Compound	Symmetry	Case	Functional	Remark	Result
clean (110) surface of molybdenum	-	reaction HfCl4 → HfCl3* + Cl* at a full inhibitor layer of bis(dimethylamino)dimethylsilane (bound by SiMe2(NMe2)2 → SiC6H17N2* + ½ H2; 2.0 per nm²), 1.54 nm² cell, gas at 10 Pa	transition-state theory on rev-vdW-DF2//r2SCAN+rVV10	not checked against measurements; from a constrained structure, not a true saddle; the inhibitors move aside, over an unknown barrier; the top may be a constrained point on the way into the layer; with estimated vibrations	log10 of the net rate per site in s⁻¹ at 150 °C, ignoring competing reactions -4.0; log10 of the net rate per site in s⁻¹ at 250 °C, ignoring competing reactions -3.2; log10 of the net rate per site in s⁻¹ at 350 °C, ignoring competing reactions -2.7
zinc-blende InP	F-43m	Sb on P's site, neutral	r2SCAN + T-matrix	not checked against measurements	phonon frequency at the scattering resonance 1.5 THz
Pca2₁ Hf0.5Zr0.5O2 with 9.38% Mn on cation sites, compensated by vacancies on 4.69% of O sites	-	stress-free, one quasi-random Zr15Hf14Mn3O61 cell	r2SCAN+rVV10	-	Q_Bader(Mn), mean 1.52 e; Q_Bader(Hf), mean 2.71 e; Q_Bader(Zr), mean 2.69 e; Q_Bader(O), mean -1.36 e
amorphous Al2O3 with 7.2 OH/nm²	-	reaction O-H* + MoO2Cl2 → O-MoO2Cl* + HCl at a full inhibitor layer of butyl(dimethylamino)dimethylsilane (bound by SiMe2(nBu)(NMe2) + H* → SiC6H15* + C2H7N; 2.7 per nm²), 1.11 nm² cell, gas at 10 Pa	transition-state theory on r2SCAN+rVV10	not checked against measurements; one patch of a glass that a learned potential made; the slab has a lower form; with estimated vibrations	log10 of the net rate per site in s⁻¹ at 250 °C, ignoring competing reactions -12.1; log10 of the net rate per site in s⁻¹ at 400 °C, ignoring competing reactions -9.7; log10 of the net rate per site in s⁻¹ at 550 °C, ignoring competing reactions -8.1
diamond cubic Si	No. 227	Sb at a substitutional site adjacent to interstitial H, net spin 0 μB at charge +2 and 1 μB at charge +1	HSE06	one charge is never the lowest (negative U); the pair isn't bound at some charges; such values missed their lab check	emission FWHM at 0 K for electron capture in charge state +2 0.10 eV; PL FWHM (0 K, hole capture, initial charge +1) 0.09 eV
transition state of the gas-phase protolysis Rh(acac)(cod) + HCOOH → Rh(HCOO)(cod) + Hacac	-	singlet path; Hacac: acetylacetone (enol), acac: acetylacetonate, cod: 1,5-cyclooctadiene	ωB97X-D3(BJ)	-	H-O distance (forming bond) 1.21 Å; MBO of the forming H–O bond 0.49
N_O in amorphous In-Zn oxide (In:Zn = 1:2)	-	at an O site originally bonded to Zn at 1.86 Å, Zn at 1.90 Å, Zn at 1.90 Å	HSE06	a learned potential made the glass; not checked against measurements, and a related check on crystals missed; a single hole may be bound too weakly; one site in one model	donor ionization energy (+/0) 0.49 eV; (0/−) charge transition level below the CBM 0.33 eV; (+/0) charge transition level above the VBM 1.75 eV; acceptor ionization energy (0/−) 1.91 eV
clean NiAl(110) slab	-	Mo atom (bonded to 6 F, and to Ni of the surface) of intact adsorbed MoF6, coverage 1.08 per nm²	r2SCAN+rVV10	partly dissociated, with a bond stretched by over 18%	shortest Mo-F bond distance 1.85 Å; d_max(Mo–F) 2.21 Å; Mo(adsorbate)-Ni(surface) bond distance 2.46 Å; height above the topmost non-hydrogen atom of the adsorbate-free surface 2.2 Å
180° domain wall on the (100) plane in tetragonal BaTiO3	-	at -0.5% biaxial strain across the polar axis	r2SCAN	not checked against measurements; the domains themselves are metastable; the step's two ends differ	domain-wall migration barrier per unit area 61.2 mJ/m²
perovskite SrTiO3 with 1 Ba for Sr in 4 formula units	-	(110) film at +2% biaxial strain, space group Pm, pseudocubic axes a ≤ b	r2SCAN+rVV10	this method missed its lab check; for one orientation of the dopants; the cell is polar, so this may be a frozen ferroelectric's response; r2SCAN+rVV10 missed a lab check of how strain shifts anatase's soft mode; omits the quantum motion that keeps real SrTiO3 non-polar	polar soft-mode frequency ω_SM along a 133 cm^-1; soft phonon frequency for polarization along b 133 cm^-1; soft-mode frequency along the c axis 96 cm^-1; a-axis soft-mode contribution normalized to the a-axis ionic dielectric constant 0.12; ratio of the soft-mode dielectric strength to the ionic permittivity along b 0.12; ratio of the soft-mode dielectric strength to the ionic permittivity along c 0.13
InGaZnO4 in the amorphous state	-	12 O atoms (those within 4 Å of the defect) at an O vacancy holding one H (charge +1; as H on metal; the missing O was bonded to 2 In, 1 Ga and 1 Zn; nearest metals Ga at 1.7 Å, In at 2.4 Å, Zn at 2.6 Å, In at 2.8 Å and Zn at 3.2 Å)	r2SCAN	not checked against measurements; a learned potential made the glass; without the cell's charged background, about 0.2 eV higher per unit of positive charge	mean initial-state O 1s core-level shift (CLS) in binding energy vs. the same atoms without the defect 0.10 eV
protolysis reaction PtCl2(CO)2(g) + HN(CH3)2(g) → Pt(N(CH3)2)Cl(CO)2(g) + HCl(g)	-	-	PW6B95-D3(BJ)//ωB97X-D3(BJ)	the same calculation in ωB97M-V missed its lab check on transition metals' reaction enthalpies	ΔH_rxn at 298 K 84.3 kJ mol⁻¹
W	Im-3m	free-standing 0.44 nm diameter [100] nanowire, 3 atoms per repeat	PBEsol on rescaled r2SCAN geometries	this method missed its lab check on elements' work functions	workfunction ϕ 4.07 eV
ZrO2 in the monoclinic P21/c phase with cation-site fractions of 6.25% Y and 6.25% Ga and a compensating O-site vacancy fraction of 3.12%	-	stress-free, one quasi-random Zr28Y2Ga2O62 cell	r2SCAN+rVV10	-	mean strain-clamped static permittivity, electronic plus ionic 19.3; smallest principal component of the clamped static dielectric tensor 16.7; median principal value of the static relative permittivity tensor, constant strain 19.8; largest principal static dielectric constant at fixed strain 21.4
InP (F-43m) at 6.25% Cd occupancy of the In site (1.2×10²¹ Cd atoms per cm³)	-	periodic array of neutral dopants, at the undoped r2SCAN+rVV10 lattice, no spin-orbit coupling	r2SCAN	the same calculation in HSE06 missed its lab check	theoretical hole-induced band gap change in the pristine host (jellium model, equal carrier density) 0.024 eV; optical band gap widening (undoped host, same hole concentration, jellium background) 0.541 eV; conductivity effective mass of the undoped host with an equal hole concentration in jellium 0.547 m₀; bare plasma frequency ω_p of the pristine host at equal hole density in a uniform neutralising background 1.76 eV
amorphous HfO2 with 6.7 OH per nm²	-	surface Hf atom (bonded to 6 O, and to O of the adsorbate; 3.2 Å below the adsorbate-free surface's top heavy atom) beside intact adsorbed SiMe3(OMe), coverage 0.84 per nm²	PBEsol ΔSCF on r2SCAN+rVV10 geometries	its lab check passed, but had no case like this; one small patch, and a learned potential made the glass; less sure for a transition metal in a compound	Hf 4f7/2 chemical shift referenced to the substrate's own Hf 4f7/2 line 0.26 eV
a-InGaZnO (In:Ga:Zn = 4:1:1)	-	In atom (bonded to 6 O at 2.11 to 2.45 Å), defect-free, quenched sample 3	HSE06 on r2SCAN geometries	such values missed their lab check, which had only other elements; a learned potential made the glass	C_Q (e²qQ/h) of ¹¹⁵In 302 MHz
antipolar Pbca phase of Hf0.5Zr0.5O2 with 6.25% Ce substitution on the cation sublattice	-	stress-free, one quasi-random Hf15Zr15Ce2O64 cell	r2SCAN	not checked against measurements	theoretical electronic band gap (counting any defect levels) 2.47 eV
α-cristobalite SiO2(101) with 4.9 single silanols per nm²	-	etch step (*O)3Si(OH) + HF(g) → (*O)2SiF(OH) + *OH (HF breaking the Si-O back bond), 1.63 nm² cell	transition-state theory on rev-vdW-DF2//r2SCAN+rVV10	r2SCAN+rVV10 missed its lab check on barriers; a higher saddle may lie on the way	log10(rate/s⁻¹) per free site, from the gas at 1 Torr and 25 °C -9.3; log10(rate/s⁻¹) per free site, from the gas at 1 Torr and 250 °C -4.4; log10(rate/s⁻¹) per free site, from the gas at 1 Torr and 600 °C -1.7; log10(k/s⁻¹) from the adsorbed state at 25 °C -9.1; log10(k/s⁻¹) from the adsorbed state at 250 °C 0.2; log10(k/s⁻¹) from the adsorbed state at 600 °C 5.1
F2 on the bare iridium (111) surface	-	coverage 0.98 per nm², reacted: split into 2 × F (on Ir), 1 F-F bond opened	RPBE	-	closest bonding distance of adsorbate F to surface Ir 1.96 Å
crystalline HfF4	C2/c	etch reaction HfF4(s) + 2 HCl(g) → HfF2Cl2(g) + 2 HF(g)	RPBE//r2SCAN+rVV10	only r2SCAN+rVV10 has a lab check's verdict	overall reaction energy per atom removed 0.91 eV
gaseous IrF3⁻	-	quartet, anion of: iridium trifluoride	B2GP-PLYP-D3(BJ)//ωB97X-D3(BJ)	a ground state's spin is unsure	relative electronic energy of the doublet state (quartet = 0) 0.11 eV
sublimation Ga2(C2H7N2)2H4(s) → Ga2(C2H7N2)2H4(g) (C2H7N2 has SMILES CN(C)[NH-])	-	molecular crystal, space group Cc, 2 formula units per primitive cell	rev-vdW-DF2	this method missed its lab check on differences between like compounds; probably too high, as the crystal has no thermal expansion or disorder	solid-to-vapor entropy change at 1 bar and 298 K 210 J/(mol K)
regular O atom near the interface of an amorphous Al2O3 film on a bixbyite In2O3(001) surface	-	1.2 Å into the amorphous Al2O3 from interface 1, total charge +1, reaction: O-H → H on another O, sought towards the channel's middle	r2SCAN	one path at one site in one model; the products have a lower arrangement; only H's modes are counted, with one too many at the saddle; not checked against measurements	vibrational zero-point term in the forward activation barrier for ¹H -0.017 eV; zero-point vibrational energy (ZPVE) correction to the forward barrier height, deuterium case -0.012 eV; zero-point shift of the backward barrier, protium -0.033 eV; zero-point correction to the reverse barrier with deuterium -0.023 eV; zero-point energy of the products minus that of the reactants, with hydrogen 0.016 eV; difference in zero-point energy between products and reactants, with deuterium 0.011 eV
WCl5 adsorbed on the Si-terminated (112) surface of tetragonal WSi2	-	-	detailed balance with unit sticking on RPBE//rev-vdW-DF2	the same calculation in rev-vdW-DF2 missed its lab check on binding energies	log10(k_d/s⁻¹) for desorption at 200 °C 5.0; log10(k_d/s⁻¹) for desorption at 300 °C 7.2; log10(k_d/s⁻¹) for desorption at 400 °C 8.8
wurtzite GaN with 16.7% Ca and 16.7% Hf on the cation sublattice	-	stress-free, one quasi-random Ga32Ca8Hf8N48 cell	r2SCAN+rVV10	not checked against measurements	a-axis length 3.348 Å; cell length c 5.286 Å
ferroelectric orthorhombic (Pca2_1) ZrO2 with 6.25% uncompensated oxygen vacancies (per O site)	-	stress-free, Zr32O60 cell, uniform polarization reversal with oxygen crossing the cation planes, through Pbcm	PBEsol	the same calculation in r2SCAN+rVV10 missed its lab check; real films switch at far lower fields	intrinsic coercive field from the maximum slope of the switching path, forward 10.6 MV/cm; ideal coercive field from the steepest point of the switching energy profile, backward 10.3 MV/cm
(110) face of germanium capped with hydrogen atoms	-	reaction GeH2(g) + H* → GeH3* (insertion in a surface bond) at a surface Ge atom, 1.36 nm² cell	ωB97M-V//r2SCAN+rVV10	not checked against measurements	transition-state energy relative to the adsorbed state 0.19 eV; apparent activation energy (TS relative to the separated reactants) -0.50 eV; reverse activation barrier E_a(rev) 1.60 eV
reaction Ni(iPr-amd)2(g) + 2 SiH4(g) → NiSi2(s) + 2 CH3CH(CH3)NCHCH3(g) + 2/3 CH3CHCH2(g) + 2 CH3CN(g) + 5 H2(g)	-	iPr-amd: N,N'-diisopropylacetamidinate	rev-vdW-DF2	this method missed its lab check, putting depositions too far uphill	electronic energy change of the reaction, ΔE 1.31 eV; free energy change of the reaction at 200 °C, 1 bar of each gas -4.10 eV; free energy change of the reaction at 300 °C, 1 bar of each gas -5.08 eV; free energy change of the reaction at 400 °C, 1 bar of each gas -6.06 eV
bcc Mo(110) / 1 atomic plane of hcp Ti(0001) / bcc Mo(110) junction	-	listed from the bottom up, matched at 15:14:15 surface cells, strained by up to 0.9%, close-packed rows parallel	r2SCAN	this method missed its lab check; an idealized interface; a layer is distorted or partly rebuilt	work of adhesion between the Ti and the upper Mo 5.13 J m⁻²
tetragonal rutile SnO2	-	In replacing Sn, charge -1, no free-carrier scattering, 1e20 defects/cm³, averaged over directions	HSE06 (partly with r2SCAN force constants) + T-matrix and Boltzmann transport	the same calculation in r2SCAN missed its lab check on dopants that give free carriers; the defect's scattering is probably a little low	LTC at room temperature with the defect modelled solely by changes in interatomic force constants 44.5 W/m-K
the gas-phase protolysis IrCp(CO)2 + HI → IrI(CO)2 + CpH	-	-	transition-state theory with Eckart tunneling on r2SCAN-D4//ωB97X-D3(BJ)	the same calculation in ωB97M-V missed its lab check on rates	log10 k at 100 °C (high-pressure limit, k in cm³ molecule⁻¹ s⁻¹) -25.7; log10 k at 200 °C (high-pressure limit, k in cm³ molecule⁻¹ s⁻¹) -23.2; log10 k at 300 °C (high-pressure limit, k in cm³ molecule⁻¹ s⁻¹) -21.5; log10 k at 400 °C (high-pressure limit, k in cm³ molecule⁻¹ s⁻¹) -20.3